Within ωB97M-V//ωB97X-D3(BJ), formation of the TiCl3⁻ product ion from gas-phase TiCl3(OSiH3)⁻ by SiH3O loss (remark: not checked against measurements; unsure, as CCSD(T) disagrees) is found to have a 0 K dissociation energy of 4.99 eV.
Within r2SCAN, interstitial H in non-crystalline Ga-Zn oxide of metal ratio Ga:Zn = 5:1 (+1 charge state, OH with O bonded to Ga×2 (1.89/1.90 Å), d(H···O) = 1.83 Å to the next O) (remark: a learned potential made the glass; this method's wavenumbers just missed their lab check) is found to have an ω(O-H), harmonic stretch of 3268 1/cm, a d_O-H of 0.991 angstrom and a net atomic charge of H from Bader analysis of 0.64 e.